Computed values

| crystal | case | theory | remark | peak cross-section of the O K-edge absorption (1st of 2 peaks) [Mb] | peak cross-section of the O K-edge absorption (2nd of 2 peaks) [Mb] |
|---|---|---|---|---|---|
| InGaZnO4 (amorphous) | O atom (neighbours Ga at 1.91 Å (which has 5 O), Zn at 2.01 Å (5 O), In at 2.08 Å (4 O); 2.61 Å from the defect) at an O vacancy (charge 0; the missing O was bonded to 2 In, 1 Ga and 1 Zn; nearest metals In at 1.8 Å, Zn at 1.9 Å, Ga at 2.2 Å, In at 2.7 Å and Zn at 3.2 Å), 1 eV broadening applied, energy calibrant: measured ZnO peak | r2SCAN with a full core hole | not checked against measurements; a learned potential made the glass | 1.03 | 0.63 |